The reaction Ta(NMe2)5 → C10H29N5Ta* + H* (by C-H scission; Ta(NMe2)5 = pentakis(dimethylamido)tantalum) at a full inhibitor layer of acetylacetone (enol) (bound by Hacac → C5H7O2* + ½ H2; 2.7 per nm²), less one molecule per cell, on bare copper(111) (1.48 nm² slab cell, gas phase at 10 Pa) was studied in transition-state theory on r²SCAN+rVV10 (remark: not checked against measurements; an unconfirmed saddle; the inhibitors move aside, over an unknown barrier; with estimated vibrations), where its Arrhenius activation energy of the reaction from the adsorbed state (250 °C) equals 0.59 eV, its log10 of the prefactor of the reaction from the adsorbed state in s⁻¹ (250 °C) equals 14.1, its log10 of the rate constant of the reaction from the adsorbed state in s⁻¹ (250 °C) equals 8.5 and its log10 of the reaction probability per collision (250 °C) equals -2.2.
The basal 90° Shockley partial in ZnO (P63mc) (Burgers vector 1/3⟨1-100⟩, line along ⟨11-20⟩, glide plane (0001), core structure: glide set, unreconstructed, dipole array with cores 15 Å apart) was studied in r²SCAN (remark: not checked against measurements; the cell has little or no gap, so it may not be converged), where its core energy (core radius b, mean of the O and Zn cores) equals 0.478 eV/Å and its line energy (core, elastic and stacking fault parts, mean of the O and Zn cores) equals 0.755 eV/Å.
a single gas-phase pair of neutral Ni and Hg atoms (lowest-energy state found, separate α and β spatial orbitals) was studied in scalar-relativistic LDA (remark: unlike r2SCAN's), where its net number of unpaired spins (0.9 Å apart) equals 0.00 and its net number of unpaired spins (2.2 Å apart) equals 0.00.
Within transition-state theory on r²SCAN+rVV10 with PBEsol's prefactor, an isolated Ru adatom on Ir(110) (remark: this method missed its lab check on barriers; functionals disagree on its spin; the slab's magnetism may be an artefact) is found to have a rate per path of hopping in the second easiest direction (25 °C) of 1.9e-16 s⁻¹, a rate per path of hopping in the second easiest direction (100 °C) of 7.5e-11 s⁻¹, a rate per path of hopping in the second easiest direction (250 °C) of 0.00017 s⁻¹ and a rate per path of hopping in the second easiest direction (400 °C) of 0.59 s⁻¹.
The reaction Hf(PMe3)* + PMe3(g) → Hf(PMe3)2* at a top Hf atom (originally bonded to 6 F) on amorphous HfF4 (lateral cell area of 1.39 nm²) was studied in ωB97M-V//r²SCAN+rVV10 (remark: not checked against measurements; a state may be metastable; one site of one small amorphous model), where its reaction energy of the ligand's uptake equals -0.52 eV.
The reaction O-H* + MoF6 → O-MoF5* + HF on amorphous MoO3 with an OH density of 4.1 nm⁻², as a model of native Mo oxide (lateral cell area: 1.46 nm²) was studied in r²SCAN+rVV10 (remark: not checked against measurements; one patch of a glass that a learned potential made), where its reaction energy (from the separated reactants to the separated products) equals -0.03 eV.
the first transition state in the aqueous cleavage of the Si-O bond of Si(SiH3)3-OH (a cluster model of silicon) by HF (3 further explicit waters, etchant at 1 mol/L, associative path; at this point: Si-F forms and 2 H transfers) was studied in B3LYP-D4/C-PCM, where its Si-O distance (bond to the leaving group) equals 1.708 Å, its magnitude of the imaginary frequency equals 122 cm-1, its Si-F distance (forming bond) equals 2.135 Å and its angle between the forming bond and the bond to the leaving group equals 81 degrees.
The reaction O-H* + Si(OH)(OtBu)3 → O-Si(OH)(OtBu)2* + tBuOH (Si(OH)(OtBu)3 = tris(tert-butoxy)(hydroxy)silane) on amorphous SiO2 with 4.1 OH per nm² (1.45 nm² cell) was studied in r²SCAN+rVV10 (remark: one patch of a glass that a learned potential made; the slab has a lower form), where its length of the new Si-O bond in the product equals 1.63 Å.
Within ωB97M(2)//PBE0-D3(BJ), the gas-phase reaction NiO → Ni + O (remark: not checked against measurements; a ground state's spin is unsure) is found to have a reaction enthalpy at 298 K of 437.8 kJ/mol.
Re on La's site in hexagonal La2O3 (P-3m1) was studied in HSE, where its distance from the Re atom to its nearest neighbour, O (charge 0) equals 1.92 Å, its displacement of the Re atom from the lattice site (charge 0) equals 1.04 Å, its distance from the Re atom to its nearest neighbour, O (charge -1) equals 1.99 Å, its displacement of the Re atom from the lattice site (charge -1) equals 1.07 Å, its distance from the Re atom to its nearest neighbour, O (charge -2) equals 2.00 Å and its displacement of the Re atom from the lattice site (charge -2) equals 1.18 Å.
the decomposition of adsorbed Mo(HCl)(NH2)Cl to adsorbed Mo(NH2)Cl and HCl over the Mo/N-terminated (001) surface of β-Mo2N was studied in RPBE//rev-vdW-DF2 (remark: this method puts whole depositions too far uphill; the program warned about an electronic state), where its reaction energy (each species adsorbed separately) equals 0.12 eV.
An As atom (bonded to 1 Al at 2.44 Å, 1 As at 2.49 Å, 1 Ga at 2.59 Å and 1 In at 2.70 Å; 4.8 Å from the defect's centre; 1.1 Å into the In0.5Ga0.5As from the interface) at a regular As-As bond with added H (charge +1; 1.4 Å into the In0.5Ga0.5As from the interface) in a stack of Al2O3 film on the As-terminated In0.5Ga0.5As(001) substrate was studied in PBEsol ΔSCF on HSE06 geometries (remark: atoms' shifts narrowly missed their lab check; one small model of the interface; the alloy is an ordered stand-in), where its core-level As 3d binding-energy shift (relative to the mean line inside the In0.5Ga0.5As without the defect) equals 0.41 eV, its initial-state part of the As 3d shift (relative to the mean line inside the In0.5Ga0.5As without the defect) equals 0.32 eV and its final-state (screening) part of the As 3d shift (relative to the mean line inside the In0.5Ga0.5As without the defect) equals 0.09 eV.
Within LC-ωPBE-D3(BJ)/SMD//B3LYP-D4 with no outer waters, aqueous-phase ligand substitution ([Cu(H2O)4]⁺ + C4H13N3 → [Cu(C4H13N3)(H2O)]⁺ + 3 H2O) (ligand, in any protonation state: diethylenetriamine) (remark: the same calculation in ωB97M-V/SMD missed its lab check; the method's mean absolute error on like measurements is 8.8 log units) is found to have a log10 of the binding constant at 25 °C of 20.3.
Within optB86b-vdW on r²SCAN geometries, Co solute in TaC (Fm-3m) (chemical potentials bounded by the elemental phases or spontaneous vacancy formation, competing compounds not considered) (remark: the same calculation in r2SCAN missed its lab check) is found to have an equilibrium activation energy of diffusion by Ta vacancies, from its most stable site (Ta-rich) of 7.66 eV, an equilibrium activation energy of diffusion by C vacancies, from its most stable site (Ta-rich) of 2.50 eV, an equilibrium activation energy of diffusion by Ta vacancies, from its most stable site (C-rich) of 6.58 eV and an equilibrium activation energy of diffusion by C vacancies, from its most stable site (C-rich) of 3.81 eV.
Within r²SCAN+rVV10//rev-vdW-DF2, the elementary step CHOH* → COH* + H* at the Al/Rh-terminated (110) surface of RhAl (remark: the same calculation in rev-vdW-DF2 missed its lab check) is found to have an activation barrier from the adsorbed reactant of 0.62 eV.
Chevrel-phase LaMo6S8 (r2SCAN-relaxed structure) was studied in HSE06 + Boltzmann transport with a constant mean free path (remark: the same calculation in r2SCAN missed its lab check; so anisotropic that a polycrystal's value can lie far from the mean), where its ordinary weak-field Hall coefficient at 295 K (negative if electron-like) (field along a) equals 10.3 ×10⁻¹⁰ m³/C, its ordinary weak-field Hall coefficient at 295 K (negative if electron-like) (field along c) equals 26.7 ×10⁻¹⁰ m³/C and its ordinary weak-field Hall coefficient at 295 K (negative if electron-like) (averaged over directions) equals 15.8 ×10⁻¹⁰ m³/C.